transition-state theory on optB88-vdW//r²SCAN+rVV10 predicts that Mo(C6H6)2 adsorbed on TiN(111) terminated by a full O overlayer where the next N plane would sit, with one H per three O (10 Pa gas pressure, 0.93 nm² cell) (remark: not checked against measurements; a structure isn't fully relaxed) has a log10 of the equilibrium site occupancy (fraction of sites) by the intact molecule at 250 °C, neglecting reactions of -3.0.

transition-state theory on optB88-vdW//r²SCAN+rVV10 gives H2 adsorbed on a full inhibitor layer of N,N-dimethylaniline (bound by PhNMe2 → C8H10N* + ½ H2; 1.9 per nm²) on bare Ru(0001) slab (10 Pa gas pressure, 1.57 nm² cell) (remark: r2SCAN+rVV10 missed its lab check on layers' densities and losses) a log10 of the equilibrium site occupancy (fraction of sites) by the intact molecule at 250 °C, neglecting reactions of -8.5.